Simulation summary

| formula | symmetry | case | functional | remark | result |
|---|---|---|---|---|---|
| FeMn3Ni5Pd | Pmm2 | - | SevenNet-l3i5 (machine-learned potential) | doubtful: it relaxed to a cell whose proportions differ from the given one's by over 8% | bulk modulus 151 GPa |
| MgO4Os | Cmmm | (010) surface plane, film thickness 9.7 Å | r2SCAN meta-GGA | - | mean distance to the nearest neighbour 1.898 Å; distance between the film's outermost nuclei 9.023 Å; shortest distance between two atoms 1.795 Å |